Simulation summary

We ran r2SCAN+rVV10 on lone Zr atom on a substrate-free h-BN monolayer having a divacancy (where it lands) (remark: this method missed its lab check) and found that its distance from the sheet's mid-plane is 1.19 Å.
When an individual F atom on a suspended single-layer h-BN membrane with an isolated boron monovacancy (at a site where it displaces an atom of the sheet) is calculated with r2SCAN+rVV10 (remark: bonds of the sheet break open; new bonds form within the sheet), the distance from the sheet's mid-plane is 1.65 Å, the lateral distance from the defect's centre is 1.90 Å and the shortest distance from the guest F to the sheet's B is 1.35 Å.
When single Rh atom on free-standing ML 1H-MoS2 with one empty S column (where it lands) is calculated with r2SCAN+rVV10 (remark: this method missed its lab check), the distance from the sheet's mid-plane is 1.92 Å.
When single Bi atom on freestanding pristine monolayer HfSe2 in the 1T phase (where it lands) is calculated with r2SCAN+rVV10 (remark: this method missed its lab check), the distance from the sheet's mid-plane is 4.16 Å.